With r2SCAN meta-GGA, we obtain for AgCsF6 (R-3) an energy required to liberate one F2 molecule of 0.65 eV per molecule and a mass of F2 liberated in step 1 per unit mass of starting material of 10.7 %.
With r2SCAN meta-GGA, we obtain for AgK2F6 (C2/m) an energy required to liberate one F2 molecule of 1.40 eV per molecule and a mass of F2 liberated in step 1 per unit mass of starting material of 6.3 %.